- monoclinic ordered GaAs₀.₅P₀.₅ (Cm): GFN1-xTB (tight binding) energy of mixing from GaAs and GaP in the P63mc structure -19.55 meV/atom